1. bare Ru(0001), reaction HfCp(NMe2)3 → C11H22HfN3* + H* (by C-H scission; HfCp(NMe2)3 = (cyclopentadienyl)tris(dimethylamido)hafnium) at a full inhibitor layer of acetic acid (bound by AcOH → C2H3O2* + ½ H2; 7.6 per nm²), less one molecule per cell,, 1.57 nm² cell: rev-vdW-DF2//r²SCAN+rVV10 (remark: not checked against measurements; a product has no bond to the surface, and might desorb) reaction energy from the separated reactants to the adsorbed products 0.54 eV
2. the reaction RuCl4* + SiI3* → RuCl3* + SiClI3* on Ru/Si-terminated CsCl-type RuSi(110): RPBE//rev-vdW-DF2 (remark: this method puts whole depositions too far uphill) reaction energy for separately adsorbed reactants and products 0.67 eV